Calculated properties

L12 PdCu3 (Pm-3m), Zn substituting for Pd, 1 in 8; PBE; density of states within about 0.4 eV of the Fermi level 0.318 states/eV per atom